formula  case  theory  remark  result
α-cristobalite SiO2(101) surface with 4.9 single silanol groups per nm²  band of the twist of CH2 bonded to C and Si (mixed with the rock of CH3 bonded to C; the higher in wavenumber of 2 such; one mode per cell) at the reacting site after the step O-H* + Si(nPr)(OMe)3 → O-Si(nPr)(OMe)2* + MeOH, cell covering 1.6 square nanometres  r2SCAN+rVV10  such values missed their lab check in r2SCAN+rVV10; the product may have lower forms  vibrational frequency in the harmonic approximation 1212 cm^-1
(0001) face of beta-Si3N4 carrying 6.0 NH2 sites and 6.0 NH sites per nm²  band of the rock of CH3 bonded to Si (mixed with the antisymmetric Si-C stretch of CH3 bonded to Si; the 2nd highest in wavenumber of 3 such; 2 modes per cell) at the reacting site after the step N-H* + SiMe3Cl → N-SiMe3* + HCl, cell covering 1.5 square nanometres  rev-vdW-DF2  such values missed their lab check in r2SCAN+rVV10; the product may have lower forms  intensity-weighted harmonic frequency ΣI_iω_i/ΣI_i 757 cm^-1
clean 2×1-reconstructed Si(001) surface  band of the Si-H stretch of SiH bonded to two Cl and Si (one mode per cell) at the reacting site after the step SiH2Cl2(g) → SiHCl2* + H* (at the two atoms of one dimer (bare Si and bare Si)), cell covering 2.4 square nanometres  rev-vdW-DF2  the product may have lower forms  vibrational frequency in the harmonic approximation 2125 cm^-1
hydroxylated monoclinic HfO2(-111) with terminal and bridging OH densities of 2.3 and 2.3 nm⁻² respectively  band of the Hf-O stretch of OH bonded to two Hf (mixed with the skeletal bend at Hf bonded to three Cl and three O; one mode per cell) at the reacting site before the step O-HfCl3* + H2O → O-HfCl2(OH)* + HCl (earlier: HfCl4 binds at O-H and loses Cl as HCl), cell covering 1.3 square nanometres  DFT (PBEsol)  such values missed their lab check in r2SCAN+rVV10; less sure, as it couples to atoms that were held  vibrational frequency in the harmonic approximation 425 cm^-1